Within HSE06+D3, Al2SnI6 in R3 is found to have a density of 3.982 g/cc, a mean NN distance of 2.644 Å, a lattice parameter a of 7.456 Å, a unit cell dimension c of 24.27 Å and an average bond length from Al to its 4 closest atoms of 2.570 Å.